First-principles data

| Formula | Space group | Case | Functional | Remark | Migration barrier along c [eV] | Activation enthalpy for diffusion parallel to c, ΔHf + ΔHm, at stoichiometry and 300 °C [eV] | c-direction migration barrier Em (reference: lowest metastable intermediate on the path) [eV] |
|---|---|---|---|---|---|---|---|
| calcium monosilicide | Cmcm | substitutional Ca on the Si sublattice paired with a single Si vacancy | RPBE | the same calculation in r2SCAN missed its lab check on diffusion in compounds; uses lower magnetic states in which it wasn't relaxed | 1.59 | 4.96 | 0.74 |